DFT results

| compound | space group | experiment | theory | formation energy from the elements [eV/atom] |
|---|---|---|---|---|
| chalcopyrite CuBTe2 | - | - | r2SCANh | 0.06 |
| rhombohedral Au3K2RbSb2 | R-3m, no. 166 | - | r2SCAN+rVV10 | -0.52 |
| K2MnPdCl6 | P21/c | - | r2SCAN+U | -1.60 |
| orthorhombic NiCrP4 | P21212, no. 18 | - | DFT-r2SCAN | -0.37 |
| GdPd3S4 | Pm-3n | - | DFT-r2SCAN | -1.05 |
| RbAg6Sb3 | Cm | - | DFT-PBEsol | -0.06 |
| triclinic Co2F7 | P-1, no. 2 | - | DFT-r2SCAN | -1.96 |
| cubic CrF3 | I4132, no. 214 | CrF3 (hexagonal, R-3c): formation enthalpy = -1159 kJ/mol (298 K) | r2SCAN+U+rVV10 | -2.91 |
| Ca2MgAu3 | R-3m | - | DFT-r2SCAN | -0.66 |
| rhombohedral GdCs5S4 | R3, no. 146 | - | DFT-PBE | -1.24 |
| tetragonal PdMnF4 | P-421m, no. 113 | - | r2SCAN+U | -2.19 |
| Nb2IrAl3 | P63/mmc | - | DFT-r2SCAN | -0.70 |